Computed values

CsNiI3 (space group Pm-3m); r2SCAN+U; ΔEf: -0.81 eV atom⁻¹
anti-bixbyite Mg3P2; diffusion Monte Carlo on cohesion (with LDA's fixed nodes); DMC cohesive energy: 3.10 eV atom⁻¹
Na3Bi3V2O10 (space group Amm2); r2SCAN+U (remark: the magnetic order is undecided); total magnetic moment per atom: 0.11 μB/atom
PaCo2Si2 (space group I4/mmm); r²SCAN; atomic volume: 14.5 A^3/atom